Calculations on Ga2AlAsSb2 (space group Imm2) (-2% biaxial strain in the (001) plane) with r2SCAN meta-GGA yield an energy relative to the unstrained structure of 7.126 meV atom⁻¹ and a mean in-plane stress σ∥ (positive = tensile) of -2.135 GPa. With PET-OMat-S+D3(BJ) (machine-learned potential), we obtain for gray selenium (Se) (-1.6% biaxial strain in the (10-10) plane) an energy relative to the unstrained structure of 1.683 meV atom⁻¹ and a mean in-plane stress σ∥ (positive = tensile) of -0.693 GPa. Calculations on O₂Ti (anatase) (-0.75% uniaxial strain along [001]) with r2SCAN meta-GGA yield an energy relative to the unstrained structure of 0.503 meV atom⁻¹ and a uniaxial stress σ (positive in tension) of -0.910 GPa. Calculations on TaNbAsP (space group Imm2) (-3% biaxial strain in the (001) plane) with MACE-MPA-0 (machine-learned potential) yield an energy relative to the unstrained structure of 38.97 meV atom⁻¹ and a mean in-plane stress σ∥ (positive = tensile) of -12.82 GPa. With PBE+D3(BJ), we obtain for HgMg2SeTe2 (space group P3m1) (-1.2% biaxial strain in the (0001) plane) an energy relative to the unstrained structure of 2.028 meV atom⁻¹ and a mean in-plane stress σ∥ (positive = tensile) of -0.823 GPa. Calculations on 4H-CSi (+1% uniaxial strain along [0001]) with PET-OMat-S (machine-learned potential) yield an energy relative to the unstrained structure of 1.676 meV atom⁻¹ and a uniaxial stress σ (positive in tension) of 5.111 GPa. Calculations on As₃LaSb₂ (space group P-6m2) (+0.75% biaxial strain in the (10-10) plane) with DFT-LDA yield an energy relative to the unstrained structure of 0.831 meV atom⁻¹ and a mean in-plane stress σ∥ (positive = tensile) of 0.773 GPa. Calculations on Sr2HfTiO6 (space group Pmm2) (+3% biaxial strain in the (010) plane, other dimensions held) with PET-OMat-S (machine-learned potential) yield an energy relative to the unstrained structure of 21.02 meV atom⁻¹ and a mean in-plane stress σ∥ (positive = tensile) of 7.524 GPa.